TASK gives an N dangling bond (backed by two Si) near the interface of SiO2 on Si3N4 (model 2) (2.7 Å into the amorphous Si3N4 from interface 2) (remark: one site in one model; shallow levels aren't counted; the defect moves or rebonds away from this site; probably a metastable form) a lowest-formation-energy charge state across the whole amorphous Si3N4 band gap of -1 e.